Compound & Case & Theory & Remark & Result \\
\hline
SrTiO3 perovskite & (001) film clamped to the lattice of BaSnO3, space group Ima2, pseudocubic axes a ≤ b, single domain at 0 K and fixed strain & r²SCAN+rVV10 with PBEsol's Born charges and ε∞ & this method missed its lab check; the cell is polar, so this may be a frozen ferroelectric's response; omits the quantum motion that keeps real SrTiO3 non-polar & permittivity between fields of ±1 MV/cm (normal to the film) 35.2; polarization induced by 1 MV/cm (normal to the film) 3.03 μC/cm²; energy density stored at 1 MV/cm (normal to the film) 1.50 J/cm³ \\
perovskite BaZrO3 with 4 Ca for Ba in 8 formula units & one quasi-random cell, stress-free, space group Pm, pseudocubic axes a ≤ b ≤ c, single domain at 0 K and fixed strain & r²SCAN+rVV10 with PBEsol's Born charges and ε∞ & not checked against measurements; the perovskite cell's tilts and polarity may come from its cation order; seems to include a switch that may be irreversible; the cell is polar, so this may be a frozen ferroelectric's response & permittivity between fields of ±1 MV/cm (along b) 121; polarization induced by 1 MV/cm (along b, in the stiffer sense) 5.63 μC/cm²; energy density stored at 1 MV/cm (along b, in the stiffer sense) 3.05 J/cm³; polarization induced by 1 MV/cm (along b, in the softer sense) 15.54 μC/cm²; energy density stored at 1 MV/cm (along b, in the softer sense) 0.88 J/cm³ \\
periodic stack of TiO2 and ZrO2 (100) layers sharing one rutile lattice & 3 and 1 cation planes in turn, stress-free, space group P2, the ideal rutile cell's axes, single domain at 0 K and fixed strain & r²SCAN+rVV10 with PBEsol's Born charges and ε∞ & this method missed its lab check; the cell is polar, so this may be a frozen ferroelectric's response; undoped rutile TiO2 comes out much too soft & permittivity between fields of ±1 MV/cm (normal to the layers) 75.9; polarization induced by 1 MV/cm (normal to the layers) 6.64 μC/cm²; energy density stored at 1 MV/cm (normal to the layers) 3.30 J/cm³ \\
Al/F co-substituted rutile TiO2 (1 Ti-site Al and 1 O-site F per 8 f.u.) & monodomain (001) epilayer, -2% biaxial strain, most stable arrangement identified, sp. gr. Cm, ideal rutile crystal axes a ≤ b, constant-strain conditions at 0 K & GGA-PBEsol & the same calculation in r2SCAN+rVV10 missed its lab check; undoped rutile TiO2 comes out much too soft & permittivity between fields of ±1 MV/cm (normal to the film) 120; polarization induced by 1 MV/cm (normal to the film, in the stiffer sense) 9.84 μC/cm²; energy density stored at 1 MV/cm (normal to the film, in the stiffer sense) 4.62 J/cm³ \\
TiO2 in the rutile structure & (110) film strained 25% of the way to the lattice of SnO2, space group Ima2, the ideal rutile cell's axes a ≤ b, single domain at 0 K and fixed strain & DFT-LDA & the same calculation in r2SCAN+rVV10 missed its lab check; functionals disagree on whether it's polar; the cell is polar, so this may be a frozen ferroelectric's response; its symmetry isn't settled; undoped rutile TiO2 comes out much too soft & permittivity between fields of ±1 MV/cm (normal to the film) 137; polarization induced by 1 MV/cm (normal to the film) 12.07 μC/cm²; energy density stored at 1 MV/cm (normal to the film) 5.92 J/cm³ \\
TiO2 in the rutile structure & single-domain (101) thin film with in-plane lattice fixed to that of RhO2, P21/c structure, axes as in undistorted rutile, 0 K, constant-strain conditions & r²SCAN+rVV10 with PBEsol's Born charges and ε∞ & this method missed its lab check; undoped rutile TiO2 comes out much too soft & permittivity between fields of ±1 MV/cm (normal to the film) 248; polarization induced by 1 MV/cm (normal to the film) 21.91 μC/cm²; energy density stored at 1 MV/cm (normal to the film) 9.77 J/cm³ \\
Ruddlesden-Popper Ba3Hf2O7 & (001) film at +2% biaxial strain, space group I4/mmm, the ideal Ruddlesden-Popper cell's axes a ≤ b, single domain at 0 K and fixed strain & r²SCAN+rVV10 with PBEsol's Born charges and ε∞ & not checked against measurements; functionals give different space groups & permittivity between fields of ±1 MV/cm (normal to the film) 19.0; polarization induced by 1 MV/cm (normal to the film) 1.59 μC/cm²; energy density stored at 1 MV/cm (normal to the film) 0.80 J/cm³ \\
Ruddlesden-Popper Sr3Ti2O7 with 1 Al for Ti and 1 Nb for Ti in 2 formula units & lowest arrangement found, stress-free, space group Amm2, the ideal Ruddlesden-Popper cell's axes a ≤ b, single domain at 0 K and fixed strain & DFT-LDA & the same calculation in r2SCAN+rVV10 missed its lab check & permittivity between fields of ±1 MV/cm (along b) 52.6; polarization induced by 1 MV/cm (along b) 4.57 μC/cm²; energy density stored at 1 MV/cm (along b) 2.23 J/cm³ \\